DFT results

cubic SnBaO3, neutral Sn vacancy, 40 atoms per supercell, pure elements as reference by GGA-PBEsol -> formation enthalpy 10.62 eV
Al-Cu compound AlCu in R-3m, neutral Cu on the Al site, in the aluminum-rich limit, using a cell of 32 atoms by GGA-PBE -> formation enthalpy 0.32 eV